Computed values

- T-phase (P42/nmc) ZrO2 (110) film with 6 layers of metal ions and vacuum on both sides, indexing cell 3.6 Å × 3.6 Å × 5.2 Å, NH3 uptake of 1 per 26 Å² per side: r2SCAN+rVV10 (remark: not checked against measurements; it may have no barrier to the lower form; sensitive to the arrangement of H; only metastable) mean bond length in cation layer 1 (counted from the face with the higher vacuum level) 2.140 Å, mean bond length in cation layer 2 (counted from the face with the higher vacuum level) 2.167 Å, mean bond length in cation layer 3 (counted from the face with the higher vacuum level) 2.152 Å, mean bond length in cation layer 4 (counted from the face with the higher vacuum level) 2.158 Å, mean bond length in cation layer 5 (counted from the face with the higher vacuum level) 2.148 Å, mean bond length in cation layer 6 (counted from the face with the higher vacuum level) 2.147 Å